DFT results

Bi2IrCoHf2 (Pm)
functional: r2SCAN + spin-orbit coupling
magnitude of the valence-band spin splitting: 0.00 meV
valence-band spin-splitting strength α_v: 0.10 eV Å
spin splitting of the conduction band: 0.00 meV
conduction band spin splitting parameter α_c: 0.14 eV Å

Nd3Se4 (I-43d)
functional: r2SCAN+rVV10
shortest Nd–Se bond length: 2.99 Å